DFT results

* three-step thermal ALD of RhAl from successive exposures of Al/Rh-terminated RhAl(110) to [Rh(acac)(CO)₂], Al(CH₃)₃ and H₂, doses: 10 Pa for 2 s then 100 Pa for 10 s then 100 Pa for 10 s, with 5 s purges, acac: acetylacetonate: a mean-field microkinetic model on rev-vdW-DF2 (worse than guessing on published processes) (remark: this model missed its lab check; the model has no sink for the precursor's carbon, so any that stays limits growth; saturation is unsure, as dense layers rebuild the surface; self-limited growth, off the film's composition, with solid Al2O3 favoured; the amount may depend on the film's assumed reach) net growth per cycle (GPC) of Al at 400 °C 31 atoms/nm², net growth per cycle (GPC) of Rh at 400 °C 9.1 atoms/nm²